At the MS0 level, Sb2As2Te3 in Pm (remark: doubtful: it includes the strain energy of another functional's geometry) shows a mixing enthalpy with respect to R-3m Sb4Te3 and R-3m As4Te3 of 8.248 meV atom⁻¹.